formula; symmetry; system; functional; remark; result
SrBe2P2; I4/mmm; -; DFT (PBEsol); -; ΔH_f -0.7 eV atom⁻¹
PdNi7GeSi7; Pm; neutral Si vacancy (site 3 of 7), 32-atom cell, from the pure elements; vdW-DF2; doubtful: it includes the strain energy of another functional's geometry; defect formation enthalpy ΔH_f 0.1 eV
pyrochlore In2Si2O7; -; cadmium replacing indium (CdIn), 1 in every 8 substituted; r²SCAN+rVV10; -; ΔE_sub 2.7 eV
Sc4Ru2GaSn; R-3m; Pb substituting for Sn, 1 in 4; DFT-LDA; -; electronic DOS in a window of about ±0.4 eV centered on the Fermi energy 0.540 states/eV per atom
GdPdIn; #157; neutral vacancy on the palladium sublattice (VPd) (9-fold site), 27-atom cell, μ_i = μ_i(pure element); DFT (r2SCAN); -; defect formation enthalpy ΔH_f 2.1 eV
Ta2Nb5; #12; titanium replacing niobium (TiNb) (next to 9 Nb and 5 Ta), 1 in every 20 substituted; PET-MAD-S 1.6 (machine-learned potential); -; ΔE_sub 0.1 eV
Ti3TaMo8; #71; (001) slab, film 14.3 angstroms in thickness; DFT (r2SCAN); -; electronic DOS in a window of about ±0.2 eV centered on the Fermi energy 0.940 states/eV per atom
AgCu4; #12; (001) slab, film 12.4 angstroms in thickness; MS1; doubtful; electronic DOS in a window of about ±0.2 eV centered on the Fermi energy 0.334 states/eV per atom